When CaCuBi in P6_3/mmc is calculated with DFT-r2SCAN, the formation enthalpy is -0.57 eV/atom.

We ran DFT-r2SCAN on KNb4O5F in P4/mmm and found that its formation enthalpy is -2.55 eV/atom.

When Ca4InO5 in I4/m is calculated with r2SCAN+rVV10, the formation enthalpy is -2.83 eV/atom.

We ran DFT-HSE06 on LiInF4 in Pbcn and found that its formation enthalpy is -2.80 eV/atom.

We ran DFT-r2SCAN on HfMoN2 in Pnma and found that its formation enthalpy is -1.26 eV/atom.

We ran DFT-HSE06 on Ca3SbCl3 in Pm-3m and found that its formation enthalpy is -2.02 eV/atom.

When Ti5NbC5 in Cm is calculated with r2SCAN+rVV10, the formation enthalpy is -0.98 eV/atom.

When HfGe2O6 in C2/c is calculated with DFT-HSE06, the formation enthalpy is -2.33 eV/atom.

We ran DFT-r2SCAN on Hf2ZrO in Cc and found that its formation enthalpy is -1.50 eV/atom.

We ran DFT-HSE06 on Ba3Al2N4 in Pnna and found that its formation enthalpy is -0.96 eV/atom.

When CsLuCdTe3 in Cmcm is calculated with r2SCAN+rVV10, the formation enthalpy is -1.24 eV/atom.

When WMo2MnB4 in Imm2 is calculated with DFT-r2SCAN, the formation enthalpy is -0.47 eV/atom.